First-principles data

We ran r2SCAN on HSE06 geometries on magnesium substituting for aluminum next to carbon substituting for oxygen (MgAl–CO) in sapphire (Al2O3) (charge 0, spin 1/2, about C1 symmetry, nucleus: Al with 5 O at 1.87 to 1.98 Å and 1 C at 1.94 Å, 1.94 Å from the atom with the most spin) and found that its ²⁷Al C_Q is -12.1 MHz and its spin density integrated over the atom's Voronoi cell is -0.003 electrons.

We ran r2SCAN on HSE06 geometries on zinc substituting for aluminum next to yttrium substituting for aluminum (ZnAl–YAl) in wurtzite AlN (charge 0, spin 1/2, about Cs symmetry, nucleus: Al with 4 N at 1.85 to 1.91 Å, 3.38 Å from the atom with the most spin, mean of 2 alike) (remark: the sign means little, as η is near 1) and found that its ²⁷Al C_Q is 3.17 MHz.